{"formula": "polar orthorhombic (Pca21) ZrO2 with Y on 9.38% of the cation sites and V on 9.38% of the cation sites", "case": "stress-free, one quasi-random Zr26Y3V3O64 cell, single domain, axis 1 the long one and 3 along the polarization as counted from fluorite", "xc": "r²SCAN+rVV10", "remark": "not checked against measurements; the polar phase is strongly distorted", "piezoelectric constant e31 [C/m²]": -3.00, "piezoelectric constant e32 [C/m²]": -2.98, "piezoelectric constant e15 [C/m²]": -1.20, "piezoelectric constant e24 [C/m²]": 0.76}
{"formula": "the gas-phase dissociative electron attachment e⁻ + tBuCHO → (CH3)2CCHO + CH3⁻", "case": "parent molecule: 2,2-dimethylpropanal", "xc": "B2GP-PLYP-D3(BJ)//ωB97X-D3(BJ)", "remark": "not checked against measurements", "thermochemical threshold energy at 0 K [eV]": 3.15}
{"formula": "TiN(111), with a full layer of F in the places of the next N", "case": "reaction F* + H2 → H* + HF, 0.93 nm² cell", "xc": "r²SCAN+rVV10", "remark": "this method missed its lab check on barriers", "activation barrier (from the adsorbed state) [eV]": 1.80, "transition-state energy (relative to the separated reactants) [eV]": 1.75}
{"formula": "fluorinated rutile SnO2(110) surface with F coverage of 9.3 nm⁻²", "case": "reaction Sn* + 4 F* + 2 CH4(g) → Sn vacancy + SnF2(CH3)2(g) + 2 HF(g) at a top Sn atom (originally bonded to 5 O and 1 F), cell area 1.29 nm²", "xc": "r²SCAN+rVV10", "remark": "this method missed its lab check on which materials etch; sensitive to the slab's thickness", "overall reaction energy per atom removed [eV]": 7.04}
{"formula": "the gas-phase dissociative electron attachment e⁻ + CuCp(CO) → CuCp⁻ + CO", "xc": "PBE0-D3(BJ)//ωB97X-D3(BJ)", "remark": "not checked against measurements; a structure keeps a stray imaginary mode", "thermochemical threshold energy at 0 K [eV]": 1.21}
{"formula": "amorphous InGaZnO4 surface carrying 6.9 × 10¹⁴ OH/cm²", "case": "band of the O-H stretch of hydrogen-bonded OH bonded to Ga and In (one mode per cell), simulation cell of 1.2 nm²", "xc": "DFT (PBEsol)", "remark": "one small patch, and a learned potential made the glass", "mean length of the stretching bonds [Å]": 1.003}
{"formula": "reaction CF3C(O)2CHC(CF3)O* → hfac* + O* on Rh(211)", "case": "hfac: hexafluoroacetylacetonate", "xc": "RPBE//rev-vdW-DF2", "activation barrier from the adsorbed reactant [eV]": 0.05}
{"formula": "atomistic model 4 of SiO2 on the basal planes of 4H-SiC", "case": "C atom (bonded to 3 Si at 1.79 to 1.80 Å; 2.0 Å from the defect's centre; 5.9 Å into the 4H-SiC from the interface at the C face (000-1) of 4H-SiC) at a Si vacancy (charge -2; spin moment 2 μB; 3.9 Å into the 4H-SiC from the interface at the C face (000-1) of 4H-SiC) in a stack", "xc": "PBEsol ΔSCF on HSE06 geometries", "remark": "atoms' shifts narrowly missed their lab check; one small model of the interface", "initial-state part of the C 1s shift (relative to the same atom without the defect) [eV]": -1.86, "final-state (screening) part of the C 1s shift (relative to the same atom without the defect) [eV]": -0.52}
{"formula": "an isolated pair of neutral B and I atoms", "case": "lowest electronic state found, head-on collision, by centre-of-mass energy", "xc": "scalar-relativistic ωB97M-V", "remark": "not checked against measurements", "distance of closest approach (at 1 eV) [Å]": 1.576, "distance of closest approach (at 3 eV) [Å]": 1.510, "distance of closest approach (at 10 eV) [Å]": 1.363, "distance of closest approach (at 30 eV) [Å]": 1.158, "distance of closest approach (at 100 eV) [Å]": 0.874, "distance of closest approach (at 300 eV) [Å]": 0.631}
{"formula": "Si(100)-(2×1):H with one H per dimer atom", "case": "reaction RuCpEt(CO)2 → Ru(C5H5)Et(CO)* + CO (RuCpEt(CO)2 = dicarbonyl(cyclopentadienyl)(ethyl)ruthenium), supercell area of 1.18 nm²", "xc": "r²SCAN+rVV10", "remark": "this method missed its lab check on barriers; a lower path may exist", "activation barrier (from the adsorbed state) [eV]": 2.31, "transition-state energy (relative to the separated reactants) [eV]": 1.79}
{"formula": "polar orthorhombic Hf0.5Zr0.5O2 (space group Pca2_1) with 12.5% of the cations replaced by Sc and 12.5% by Nb", "case": "0 GPa, Hf12Zr12Sc4Nb4O64 quasirandom supercell, single configuration", "xc": "DFT (r2SCAN)", "remark": "not checked against measurements", "lattice constant a [Å]": 5.253, "lattice constant b [Å]": 5.021, "lattice constant c [Å]": 5.058}
{"formula": "fluorinated α-Al2O3(0001) (15.3 bridging F/nm²) after adsorption of 4.4 HF/nm²", "case": "cell area 1.37 nm²", "xc": "RPBE//r²SCAN+rVV10", "remark": "a rebuilt layer, which a real surface needn't reach", "shift of the vacuum level from the unmodified surface (against the potential deep in the slab) [eV]": -0.31}
{"formula": "gas-phase dissociation Hdmap → CH2NMe2 + CH3CHOH", "case": "parent molecule: 1-dimethylamino-2-propanol", "xc": "CCSD(T)//ωB97X-D3(BJ)", "remark": "not checked against measurements", "bond dissociation energy at 0 K [eV]": 3.44}
{"formula": "bcc tungsten with its (100) face coated by a thin layer of melt-quenched Al2O3", "case": "layer coverage 50 nm⁻², mean over 2 configurations, surface supercell area 161 Å²", "xc": "r²SCAN + Boltzmann transport", "remark": "this method missed its lab check; a learned potential made the layer; the bare face reconstructs in this cell", "diffuseness 1 - p of electron scattering (share of drift momentum lost, 0 if specular)": 0.814, "added resistivity times thickness per surface of a thick film [μΩ cm nm]": 15.83}
{"formula": "bare β-Si3N4(0001)", "case": "C atom (in C4H11NSi; bonded to 2 H and Si, and to Si of the surface) of reacted SiMe3(NMe2) (split into C4H11NSi (on N and Si), H (on N) and CH3 (on Si)), coverage 0.67 per nm²", "xc": "HSE06 ΔSCF on r²SCAN+rVV10 geometries", "remark": "not checked against measurements; the surface is metastable, as it has a lower form; other products may be lower", "core-level C 1s binding-energy shift (relative to C bonded to 3 H and Si in gaseous SiMe3(NMe2)) [eV]": -0.10}
{"formula": "bare (010) surface of α-MoO3", "case": "ligand transfer O* + TiF4 → O-TiF3* + F*, which hands F to a top Mo atom (originally bonded to 6 O), cell area 1.29 nm²", "xc": "transition-state theory on rev-vdW-DF2//r²SCAN+rVV10", "remark": "not checked against measurements; a lower path may exist; the slab may be too thin", "log10 of the rate of crossing the barrier in s⁻¹ (from the gas at 1 Torr, per free site, 150 °C)": -7.2, "log10 of the rate of crossing the barrier in s⁻¹ (from the gas at 1 Torr, per free site, 250 °C)": -5.6, "log10 of the rate of crossing the barrier in s⁻¹ (from the gas at 1 Torr, per free site, 350 °C)": -4.5, "log10 of the rate constant of crossing the barrier in s⁻¹ (from the adsorbed state, 150 °C)": 1.5, "log10 of the rate constant of crossing the barrier in s⁻¹ (from the adsorbed state, 250 °C)": 3.5, "log10 of the rate constant of crossing the barrier in s⁻¹ (from the adsorbed state, 350 °C)": 4.9}
{"formula": "gas-phase ligand-exchange reaction MoO2Cl2 + SiH(CH3)3 → MoH(O)2Cl + SiCl(CH3)3", "xc": "CCSD(T)//ωB97X-D3(BJ)", "remark": "not checked against measurements", "reaction enthalpy at 298 K [kJ/mol]": 16.0}
{"formula": "GaAs (F-43m) with Si replacing 3.7% of the Ga atoms (8.1×10²⁰ cm⁻³)", "case": "periodic charge-neutral doping, pristine r2SCAN lattice constants, SOC not included", "xc": "DFT (r2SCAN)", "remark": "not checked against measurements", "shift of the valence band edge on doping (aligned at the host's cores) [eV]": -0.061, "spectral weight kept by the valence band edge [%]": 98, "share of the valence band edge on Si [%]": 0.4, "shift of the conduction band edge on doping (aligned at the host's cores) [eV]": -0.145, "spectral weight kept by the conduction band edge [%]": 85, "share of the conduction band edge on Si [%]": 6.2}
{"formula": "the gas-phase ion-pair formation e⁻ + GaMe3(NMe3) → GaMe2(NMe3)⁺ + CH3⁻ + e⁻", "xc": "B2GP-PLYP-D3(BJ)//ωB97X-D3(BJ)", "remark": "not checked against measurements", "thermochemical threshold energy at 0 K [eV]": 8.01}
{"formula": "gaseous F3NO⁺", "case": "doublet, in loosely held pieces, cation of: trifluoramine oxide", "xc": "ωB97X-D3(BJ)", "Hirshfeld charge on the N atom [e]": 0.44, "Hirshfeld charge on the O atom [e]": 0.17, "least positive Hirshfeld charge on one F atom [e]": 0.04, "most positive Hirshfeld charge on one F atom [e]": 0.17, "Hirshfeld spin population on the N atom": 0.00, "Hirshfeld spin population on the O atom": 0.00}
{"formula": "GaN", "case": "interstitial titanium, charge +2, spin 1, about C3v symmetry, nucleus: N with 4 Ga at 1.91 to 1.95 Å, 4.14 Å from the atom with the most spin, mean of 3 alike", "xc": "hybrid DFT (HSE06)", "isotropic ¹⁴N hyperfine coupling a [MHz]": 1.45, "axial ¹⁴N hyperfine coupling b (A∥ = a + 2b) [MHz]": 0.14, "quadrupole coupling eQVzz/h of ¹⁴N [MHz]": 0.30, "field-gradient asymmetry η": 0.11, "net spin on the atom (in its Voronoi cell) [electrons]": 0.004, "net s spin on the atom (in its PAW sphere) [electrons]": 0.001}
{"formula": "pristine Cu(111)", "case": "surface Cu atom (bonded to 9 Cu, and to Br of the adsorbate; level with the adsorbate-free surface's top heavy atom; one of 4 alike) beside intact adsorbed AlBr3, adsorption density 1.14 nm⁻²", "xc": "r²SCAN ΔSCF on r²SCAN+rVV10 geometries", "remark": "its lab check passed, but had no case like this", "core-level Cu 2p3/2 binding energy (from the Fermi level, calibrated to one measured line) [eV]": 932.57, "core-level Cu 2p3/2 binding-energy shift (relative to the substrate's own line) [eV]": -0.23, "initial-state part of the Cu 2p3/2 shift (relative to the substrate's own line) [eV]": -0.38, "final-state (screening) part of the Cu 2p3/2 shift (relative to the substrate's own line) [eV]": 0.15}
{"formula": "Sc/Ta co-doped tetragonal HfO2 (P42/nmc) with 3.12% Sc and 3.12% Ta on the cation sites", "case": "0 GPa, Hf30ScTaO64 quasirandom supercell, single configuration", "xc": "r²SCAN+rVV10", "density [g/cm³]": 10.403}
{"formula": "intermediate in the aqueous cleavage of the Si-O bond of Si(OH)3-OGa(OH)2(H2O) (a cluster model of a silicate of Ga) by H3PO4", "case": "3 further explicit waters, etchant at 1 mol/L, associative path; at this point: adduct", "xc": "ωB97M-V/SMD//B3LYP-D4", "Si-O Wiberg bond order (bond to the leaving group)": 0.39, "intrinsic atomic orbital charge on the central Si [e]": 1.89, "intrinsic atomic orbital charge on the leaving O [e]": -0.81}
{"formula": "the reaction cyclo[C(CC)CHCHC(CH)CHCH]* + O* → cyclo[C(C)CHCHC(CC)CHCH]* + OH* on Ru(0001)", "xc": "RPBE//rev-vdW-DF2", "remark": "not checked against measurements", "reaction energy (each species adsorbed separately) [eV]": 0.51}
{"formula": "SbH(NCO) + H channel of gas-phase SbH2(NCO) dissociation", "xc": "r²SCAN-D4//ωB97X-D3(BJ)", "remark": "not checked against measurements", "bond dissociation energy at 0 K [eV]": 2.62}
{"formula": "SiH2I2 adsorbed on Ru/Si-terminated CsCl-type RuSi(110)", "xc": "detailed balance with unit sticking on r²SCAN+rVV10//rev-vdW-DF2", "remark": "the same calculation in rev-vdW-DF2 missed its lab check on binding energies", "log10 of the desorption rate constant in s⁻¹ (200 °C)": -4.9, "log10 of the desorption rate constant in s⁻¹ (300 °C)": -1.1, "log10 of the desorption rate constant in s⁻¹ (400 °C)": 1.6}
{"formula": "Br-transfer step from adsorbed MoOBr3 to the Mo(111) surface, MoOBr3* → MoOBr2* + Br*", "xc": "r²SCAN+rVV10//rev-vdW-DF2", "remark": "this method puts whole depositions too far uphill", "reaction energy (each species adsorbed separately) [eV]": -1.94}
{"formula": "ZrB2", "sg": "P6/mmm", "case": "one H atom captured by the B monovacancy, H at a site neighboring 1 B", "xc": "PBEsol on rescaled r²SCAN geometries", "remark": "not checked against measurements", "binding energy of interstitial H to the vacancy (positive if they attract, without zero-point energy) [eV]": 1.84, "binding energy of interstitial H to the vacancy (positive if they attract, with zero-point energy from r2SCAN) [eV]": 1.92}
{"formula": "amorphous phase of In-Ga-Zn-O with 1:3:6 cation stoichiometry", "case": "O atom (neighbours Zn at 1.94 Å (which has 3 O), Zn at 1.97 Å (4 O), Zn at 2.00 Å (4 O), Zn at 2.12 Å (5 O); 3.02 Å from the defect) at an O vacancy (charge +1; the missing O was bonded to 1 In, 1 Ga and 2 Zn; nearest metals Zn at 1.8 Å, Zn at 1.9 Å, Ga at 2.3 Å, In at 2.5 Å and Zn at 2.8 Å)", "xc": "LAK on r²SCAN geometries", "remark": "a learned potential made the glass; this form is never the stable one in HSE06", "net s spin on the atom (in its PAW sphere) [electrons]": 0.005, "net p spin on the atom (in its PAW sphere) [electrons]": 0.053}
{"formula": "wurtzite CoO(0001) with 5.7 bridging OH per nm² (a model of cobalt's native oxide)", "case": "reaction O-H* + MoO2Cl2 → O-MoO2Cl* + HCl, 1.40 nm² cell, gas at 10 Pa", "xc": "transition-state theory on r²SCAN+rVV10", "remark": "this method missed its lab check on sticking probabilities; a lower path may exist; a structure isn't fully relaxed; includes a rearrangement of the surface; other bonds change too; the adsorbed product is no minimum", "log10 of the net rate per site in s⁻¹, ignoring competing reactions (150 °C)": -4.5, "log10 of the net rate per site in s⁻¹, ignoring competing reactions (250 °C)": -1.3, "log10 of the net rate per site in s⁻¹, ignoring competing reactions (350 °C)": 0.8, "log10 of the net rate per site in s⁻¹, ignoring competing reactions (450 °C)": 2.4}
{"formula": "C", "sg": "Fd-3m", "case": "Ce on C's site", "xc": "DFT (r2SCAN)", "unpaired electrons (charge +2)": 0.0, "unpaired electrons (charge +1)": 1, "unpaired electrons (charge 0)": 0.0, "unpaired electrons (charge -1)": 1, "local moment on the Ce atom (charge +1, in its PAW sphere) [μB]": 0.33, "local moment on the Ce atom (charge -1, in its PAW sphere) [μB]": 0.59}